Calculated properties

## Au4Ba2Ga3Sn (space group P-4m2)
r²SCAN results
DOS at EF with SOC: 0.57 per eV per atom

## LaNiSi (space group P-6m2)
r²SCAN results
Ni–Si nearest-neighbor distance: 2.33 Å
La–Ni nearest-neighbor distance: 3.20 Å

## La2Mn2C2N (space group C2/m)
r²SCAN results
density of states at the Fermi level: 0.39 per eV per atom

## Na3CmF8 (space group I4/mmm)
r²SCAN results
interband contribution to ε2 at 3 eV: 1.3
interband contribution to ε2 at 5 eV: 0.68

## HfMo2Nb3 (space group P4/mmm)
r²SCAN results
5d orbital population per Hf atom (occupied states): 3.0
occupied Hf 5d band center relative to the Fermi level: -1.52 eV
4d orbital population per Nb atom (occupied states): 4.2
occupied Nb 4d band center relative to the Fermi level: -1.92 eV
4d orbital population per Mo atom (occupied states): 5.3
occupied Mo 4d band center relative to the Fermi level: -1.98 eV

## B2BaSe4 (space group I4/m)
r²SCAN results
average net Bader charge per Ba atom: 1.55 e
average net Bader charge per B atom: 0.85 e
average net Bader charge per Se atom: -0.81 e

## InRu2Ta (space group P4/mmm)
r²SCAN results
volume: 15.9 Å³ per atom

## C2NiPr (space group Amm2)
r²SCAN results
modulus of rigidity: 91.5 GPa
Young's modulus E: 228 GPa
Poisson's ratio ν: 0.25
ρ: 6.87 g/cm^3
bulk modulus B: 145 GPa
universal elastic anisotropy index: 0.27